DFT results

compound & space group & theory & remark & hole effective mass (harmonic mean over directions) [m0] \\
\hline
MgZn3Se2Te2 & Pm & DFT (PBEsol) & doubtful & 0.505 \\